Calculated properties

At the DFT (r2SCAN) level, LiBi3O4I2 [Amm2] shows a theoretical least direct gap with spin-orbit coupling of 1.80 eV.